First-principles data

With r²SCAN, we obtain for Ca2ZrIr3 in P63/mmc a field gradient Vzz (Ir) of 31.6 ×10²¹ V/m², a field gradient's asymmetry (Ir) of 0.24, a quadrupole coupling size (Ir) of 623 MHz and a highest NQR line (Ir) of 315 MHz.

With HSE06, we obtain for a carbon-on-nitrogen substitution adjacent to a nitrogen vacancy in h-BN (remark: C_N–v_N(0) is lower with its parts further apart) a binding energy (positive if they attract) (C_N(-1) + v_N(+1) → C_N–v_N(0)) of 1.55 eV.